Simulation summary

When a shorted capacitor of tetragonal (P4mm) BaTiO3 (001) between Ru(0001) electrodes (11 cation planes thick, ending in BaO, hcp Ru strained to fit the film, single domain) is calculated with r2SCAN+rVV10 (remark: not checked against measurements), the average out-of-plane polar displacement of cations relative to anions in the bulk is 0.14 angstrom. We ran r2SCAN+rVV10 on a polar Pca2_1 ZrO$_{2}$(001) slab between the N faces of two HfN(111) electrodes shorted together (8 cation layers, rock-salt HfN strained to match the film, abrupt interfaces, single domain, polarization referenced to cubic fluorite) (remark: not checked against measurements) and found that its average out-of-plane polar displacement of cations relative to anions in the bulk is 0.29 angstrom. We ran r2SCAN+rVV10 on a short-circuited capacitor of tetragonal P4mm KNbO$_{3}$(001) with Ir-terminated IrAl(001) electrodes (16 cation planes thick, ending in NbO2 below and KO above, CsCl-type IrAl strained to fit the film, abrupt single-domain model, polarized toward the top interface, reached by spontaneous reversal from the opposite polarity) (remark: not checked against measurements) and found that its average out-of-plane polar displacement of cations relative to anions in the bulk is 0.14 angstrom. When a shorted capacitor of tetragonal (P4mm) PbZr0.5Ti0.5O3 (001) between Pd(001) electrodes (17 cation planes thick, ending in PbO, ordered alloy, fcc Pd strained to fit the film, single domain) is calculated with r2SCAN+rVV10 (remark: not checked against measurements), the average out-of-plane polar displacement of cations relative to anions in the bulk is 0.42 angstrom.